TaMn3Pt12 [P4/mmm] by r²SCAN (remark: the magnetic order is undecided) → largest atomic moment 4.13 μB, magnetisation 0.68 T, size of the spin polarisation at Fermi level 16 %, lead of parallel spins over the best other order 1 meV per magnetic atom
CoIn₈Ga₇Sb₁₆ [I-42m, tetragonal] by r²SCAN+rVV10 → largest atomic moment 2.04 μB, magnetisation 0.03 T, size of the spin polarisation at Fermi level 26 %, lead of parallel spins over the best other order 46 meV per magnetic atom
Co3SnB [Pm-3m] by r²SCAN → largest atomic moment 1.01 μB, magnetisation 0.57 T, size of the spin polarisation at Fermi level 14 %, lead of parallel spins over the best other order 18 meV per magnetic atom
Zn7Ni8FeO16 [R-3m] by r²SCAN+U → largest atomic moment 3.43 μB, magnetisation 0.00 T, lead of parallel spins over the best other order -21 meV per magnetic atom
NiGaCrO₄ [P4₁22, tetragonal] by r²SCAN → largest atomic moment 2.40 μB, magnetisation 0.00 T, lead of parallel spins over the best other order -12 meV per magnetic atom
Pb₃FeSn₁₂Te₁₆ [R3m, rhombohedral] by r²SCAN+rVV10 → largest atomic moment 3.44 μB, magnetisation 0.00 T, lead of parallel spins over the best other order -7 meV per magnetic atom
half-Heusler NbCoSb [F-43m, cubic] by r²SCAN+rVV10 → largest atomic moment 0.62 μB, magnetisation 0.22 T, size of the spin polarisation at Fermi level 90 %, lead of parallel spins over the best other order 18 meV per magnetic atom
Co₂Ir [Cm, monoclinic] by r²SCAN → largest atomic moment 2.08 μB, magnetisation 1.39 T, size of the spin polarisation at Fermi level 46 %, lead of parallel spins over the best other order 69 meV per magnetic atom
Ti₄VO₈ [P1, triclinic] by r²SCAN+U → largest atomic moment 1.87 μB, magnetisation 0.00 T, lead of parallel spins over the best other order -13 meV per magnetic atom
Y₇Cu₁₆MnO₃₂ [C2, monoclinic] by r²SCAN+U (remark: the magnetic order is undecided) → largest atomic moment 3.53 μB, magnetisation 0.00 T, lead of parallel spins over the best other order -14 meV per magnetic atom
KSbO3-type Bi₃Ru₃O₁₁ by r²SCAN (remark: the magnetic order is undecided) → largest atomic moment 0.71 μB, magnetisation 0.04 T, size of the spin polarisation at Fermi level 41 %, lead of parallel spins over the best other order -29 meV per magnetic atom
LiMg₆CrO₈ [Fm-3m, cubic] by HSE → largest atomic moment 2.46 μB, magnetisation 0.00 T, lead of parallel spins over the best other order -2 meV per magnetic atom
Fe₅Si [P-3m1, trigonal] by r²SCAN → largest atomic moment 2.73 μB, magnetisation 2.12 T, size of the spin polarisation at Fermi level 48 %, lead of parallel spins over the best other order 52 meV per magnetic atom
Mn₄Ni₁₅Sb [P4/mmm, tetragonal] by r²SCAN (remark: the magnetic order is undecided) → largest atomic moment 3.57 μB, magnetisation 1.17 T, size of the spin polarisation at Fermi level 24 %, lead of parallel spins over the best other order 3 meV per magnetic atom
Zr₅Ga₃ [I4/mcm, tetragonal] by r²SCAN → largest atomic moment 0.39 μB, magnetisation 0.19 T, size of the spin polarisation at Fermi level 24 %, lead of parallel spins over the best other order 6 meV per magnetic atom
NbTeSe [P21/m] by r²SCAN+rVV10 (remark: the magnetic order is undecided) → largest atomic moment 0.07 μB, magnetisation 0.00 T, size of the spin polarisation at Fermi level 1 %, lead of parallel spins over the best other order 0.0 meV per magnetic atom
NiAs-type NiS by r²SCAN → largest atomic moment 1.21 μB, magnetisation 0.00 T, lead of parallel spins over the best other order -272 meV per magnetic atom; vs measured: ordered moment = 1.66 μB (NiAs type, for Ni, 4.2 K, neutron diffraction)
YFe2GaC [Cmcm] by r²SCAN → largest atomic moment 2.09 μB, magnetisation 0.00 T, size of the spin polarisation at Fermi level 0.00 %, lead of parallel spins over the best other order -157 meV per magnetic atom
Cu2MnTe3 [Pmmn] by r²SCAN+rVV10 → largest atomic moment 3.81 μB, magnetisation 0.28 T, size of the spin polarisation at Fermi level 61 %, lead of parallel spins over the best other order 44 meV per magnetic atom
LuTaGe [P4/nmm, tetragonal] by r²SCAN → largest atomic moment 0.17 μB, magnetisation 0.12 T, size of the spin polarisation at Fermi level 30 %
Sr8HgBi5 [I-4] by r²SCAN+rVV10 → largest atomic moment 0.19 μB, magnetisation 0.02 T, size of the spin polarisation at Fermi level 100 %
C40 VGe2 [P6422] by r²SCAN → largest atomic moment 0.43 μB, magnetisation 0.11 T, size of the spin polarisation at Fermi level 34 %, lead of parallel spins over the best other order 7 meV per magnetic atom
MgRuSn2 [Cmcm] by r²SCAN (remark: the magnetic order is undecided) → largest atomic moment 0.24 μB, magnetisation 0.03 T, size of the spin polarisation at Fermi level 11 %, lead of parallel spins over the best other order -1 meV per magnetic atom
Bi₇CoSb₂₄Se₄₈ [P1, triclinic] by r²SCAN+rVV10 (remark: the magnetic order is undecided) → largest atomic moment 2.37 μB, magnetisation 0.02 T, size of the spin polarisation at Fermi level 5 %, lead of parallel spins over the best other order 0.0 meV per magnetic atom
inverse spinel NiGa₂O₄ [Imma, orthorhombic] by r²SCAN+U+rVV10 → largest atomic moment 1.68 μB, magnetisation 0.00 T, lead of parallel spins over the best other order -6 meV per magnetic atom
Ca₂₄Ru₅VO₃₆ [P-3, trigonal] by r²SCAN (remark: the magnetic order is undecided) → largest atomic moment 1.14 μB, magnetisation 0.04 T, lead of parallel spins over the best other order -9 meV per magnetic atom
MoIn₃Al₈Sb₁₂ [P1, triclinic] by r²SCAN+rVV10 (remark: the magnetic order is undecided) → largest atomic moment 2.11 μB, magnetisation 0.05 T, lead of parallel spins over the best other order -1 meV per magnetic atom
BaIr [R-3m, rhombohedral] by r²SCAN+rVV10 → largest atomic moment 0.51 μB, magnetisation 0.14 T, size of the spin polarisation at Fermi level 26 %, lead of parallel spins over the best other order 33 meV per magnetic atom
Sc15In16TiS48 [P1] by HSE06+D3 (remark: the magnetic order is undecided) → largest atomic moment 0.80 μB, magnetisation 0.01 T
MnHfBr₆ [R3, rhombohedral] by r²SCAN+rVV10 → largest atomic moment 4.48 μB, magnetisation 0.00 T, lead of parallel spins over the best other order -1 meV per magnetic atom
Nb₂Co₁₂P₇ [P-6, hexagonal] by r²SCAN → largest atomic moment 1.26 μB, magnetisation 0.49 T, size of the spin polarisation at Fermi level 3 %, lead of parallel spins over the best other order 26 meV per magnetic atom
In₃₂RhS₃₁ [P1, triclinic] by r²SCAN (remark: the magnetic order is undecided) → largest atomic moment 0.54 μB, magnetisation 0.01 T, lead of parallel spins over the best other order 0.0 meV per magnetic atom